Calculated properties

| formula | system | method | remark | result |
|---|---|---|---|---|
| Al diffusion along the coincidence interface of Cu(111) with bcc Ta(110) | 14:10 surface unit cells, twist angle 10.2°, in-plane strain in Ta of 3.1% and -2.7% | DFT-PBEsol | the same calculation in r2SCAN missed its lab check; an idealized interface; may depend on the cell's width | migration barrier of the Al_Cu–V_Cu complex in the [-101] direction 1.08 eV; migration barrier of the Al_Cu–V_Cu complex in the [1-21] direction 1.08 eV |
| Al diffusion along the coincidence interface of Cu(111) with Ru(0001) | 13:12 surface unit cells, twist angle 16.1°, in-plane strain in Ru of -2.7% and -2.7% | DFT-PBEsol | the same calculation in r2SCAN missed its lab check; an idealized interface | migration barrier of the Al_Cu–V_Cu complex in the [-101] direction 0.88 eV; migration barrier of the Al_Cu–V_Cu complex in the [1-21] direction 0.88 eV; Al interstitial(cy) migration barrier along [-101] 0.45 eV; Al interstitial(cy) migration barrier along [1-21] 0.45 eV |